the gas-phase oxidative addition Ir(acac)(cod) + H2O → IrH(acac)(cod)(OH), acac: acetylacetonate, cod: 1,5-cyclooctadiene / PBE0-D3(BJ)//ωB97X-D3(BJ) (remark: the same calculation in ωB97M-V missed its lab check on activation energies) / activation enthalpy at 298 K (from separated reactants, singlet path): 135.8 kJ/mol
tetragonal (P42/nmc) HfO2 with N on 9.38% of the anion sites and compensating vacancies on 4.69% of the O sites, stress-free, Hf32O55N6 cell / r2SCAN (remark: not checked against measurements; the tetragonal cell is distorted, and is tetragonal only on average; the cell is held, and may deform if free; the atoms moved further after the cell was relaxed, which leaves some stress) / mean optical permittivity: 4.99
non-polar orthorhombic (Pbcn) HfO2 with Lu on 12.5% of the cation sites and Ta on 12.5% of the cation sites, stress-free, one quasi-random Hf24Lu4Ta4O64 cell / r²SCAN+rVV10 / mean Bader charge of Lu: 2.23 e / mean Bader charge of Hf: 2.74 e / mean Bader charge of Ta: 3.05 e / mean Bader charge of O: -1.36 e
aqueous cleavage of the Si-O bond of Si(OPO(OH)2)(OSiH3)2-OSiH3 (a cluster model of SiO2) by acid hydrolysis with H3O⁺, associative pathway, 3 additional explicit waters, etchant concentration 1 mol/L / ωB97M-V/SMD//B3LYP-D4 (remark: this method missed its lab check; probably too high, as the hydronium must stay beside the bond) / gas-phase electronic part of the Gibbs energy barrier at 25 °C: -64.6 kJ/mol / continuum solvation part of the Gibbs energy barrier at 25 °C: 58.9 kJ/mol / zero-point part of the Gibbs energy barrier at 25 °C: 7.0 kJ/mol / thermal enthalpy part of the Gibbs energy barrier at 25 °C: -7.6 kJ/mol / entropic (-TΔS) part of the Gibbs energy barrier at 25 °C: 73.9 kJ/mol
an N vacancy near the interface of Si3N4 on the polar faces of Al0.25Ga0.75N, 1.4 Å into the Al0.25Ga0.75N from interface 1, the metal face, (0001), of Al0.25Ga0.75N against Si3N4, total charge +1, reaction: the N vacancy + H2 → 2 H on its cations / r2SCAN (remark: one path at one site in one model; a doubtful saddle; no saddle lies above both ends; not checked against measurements) / reverse barrier: 1.93 eV
amorphous phase of In-Ga-Zn-O with 2:2:1 cation stoichiometry, O atom (bonded to 3 In; 3.28 Å from the defect) at interstitial H (charge -1; as H on metal; nearest metals Ga at 1.8 Å, In at 1.9 Å, Ga at 2.8 Å, In at 3.1 Å and In at 3.3 Å) / HSE06 on r²SCAN geometries (remark: such values missed their lab check; a learned potential made the glass; usually not the lowest form at this charge) / quadrupole coupling C_Q of ¹⁷O: 4.59 MHz
amorphous InGaZnO4, Ga atom (bonded to 4 O; 3.77 Å from the defect) at interstitial H (charge +1; as a hydroxyl; nearest metals Ga at 2.5 Å, Zn at 2.5 Å, Zn at 2.7 Å, Ga at 2.7 Å and Ga at 2.8 Å) / HSE06 on r²SCAN geometries (remark: such values missed their lab check; a learned potential made the glass; includes a lasting rearrangement of the glass; the sign means little, as η is near 1) / quadrupole coupling C_Q of ⁷¹Ga: -16.8 MHz
beta-Ga2O3 (C2/m, #12), C–vacancy complex (C_O–V_O), charge +1, spin 1/2, on the O site with 3 Ga at a mean 1.91 Å and the O site with 4 Ga at a mean 2.01 Å, about Cs symmetry, nucleus: Ga with 4 O at 1.88 to 2.17 Å and 1 C at 1.91 Å, 1.91 Å from the atom with the most spin, mean of 2 alike / DD-PBE0 on HSE06 geometries (remark: this charge is never the stable one) / quadrupole coupling eQVzz/h of ⁶⁹Ga: -59.9 MHz / net spin on the atom (in its Voronoi cell): 0.000 electrons
[Pd(NH2OH)(OH)(H2O)2]⁺(aq), square planar, singlet, ligand bound by 1 amine N, protonated at O on N; ligand, in any protonation state: hydroxylamine / B3LYP-D4/C-PCM with no outer waters / highest harmonic wavenumber: 3790 cm-1
amorphous SiO2 film surface with an areal OH density of 4.1/nm², tetrakis(dimethylamido)hafnium adsorbed on a full inhibitor layer of (3-aminopropyl)triethoxysilane (bound by APTES + H* → SiC7H18NO2* + C2H6O; 1.4 per nm²), 1.45 nm² supercell, gas pressure 10 Pa / transition-state theory on r²SCAN+rVV10 (remark: not checked against measurements; one patch of a glass that a learned potential made; the slab has a lower form; with estimated vibrations) / log10 of the equilibrium fractional coverage by the intact molecule, ignoring reactions (250 °C): -8.9
a-HfO2 with F coverage of 6.7 nm⁻², reacted MoO2Cl2 (split into ClMoO2 (on Hf and O) and Cl (on Hf)), 0.84 nm⁻² coverage / r²SCAN on r²SCAN+rVV10 geometries (remark: one small patch, and a learned potential made the glass; the surface is metastable, as it has a lower form; other products may be lower) / shift of the vacuum level by the adsorbate (relative to the adsorbate-free surface): 0.33 eV
4H-SiC, Cl–vacancy complex (Cl_C–V_Si), 4H polytype, charge +2, spin 3/2, on the hexagonal site of Si and the quasi-cubic site of C, about Cs symmetry, nucleus: C with 3 Si at 1.84 to 1.85 Å, with the most spin, mean of 3 alike / PBEsol on HSE06 geometries (remark: a state with opposed spins is lower; the ground state is unsure) / isotropic ¹³C hyperfine coupling a: 25.6 MHz / axial ¹³C hyperfine coupling b (A∥ = a + 2b): 18.9 MHz / net spin on the atom (in its Voronoi cell): 0.673 electrons
polar orthorhombic (Pca21) ZrO2 with Y on 6.25% of the cation sites and compensating vacancies on 1.56% of the O sites, clamped to the polar phase's (001) plane at +1% biaxial strain, in its own lowest orientation, one quasi-random Zr30Y2O63 cell / HSE06 on r²SCAN+rVV10 geometries (remark: not checked against measurements) / calculated band gap (counting any defect levels): 4.86 eV
β-Si3N4 (P63/m, #176), C–H complex (C_Si–H_i), net charge -1 e / r2SCAN (remark: such values missed their lab check) / initial-state N 1s binding-energy shift from the perfect crystal (one atom 4.3 Å from the defect's centre): -0.74 eV / initial-state N 1s binding-energy shift from the perfect crystal (mean over 2 atoms 5.2 Å from the defect's centre): -0.77 eV / initial-state N 1s binding-energy shift from the perfect crystal (one atom 5.5 Å from the defect's centre): -0.89 eV
reaction dmbd* + O* → CH3C(CH2)C(CH2)CH2* + OH* on Ru(10-15), dmbd: 2,3-dimethylbutadiene / r²SCAN+rVV10//rev-vdW-DF2 (remark: not checked against measurements) / reaction energy (each species adsorbed separately): 0.13 eV
H-covered GaN(0001), reaction H* + H* → H2(g) (recombinative desorption) at two neighbouring top atoms (In-H and Ga-H), H on three top atoms in four, 1.05 nm² cell / HSE06-D3(BJ)//r²SCAN+rVV10 (remark: r2SCAN+rVV10 missed its lab check on barriers) / activation barrier: 1.57 eV / reverse barrier (from the adsorbed products): 0.14 eV / overall barrier (largest rise from any state to a later one, desorption included): 1.67 eV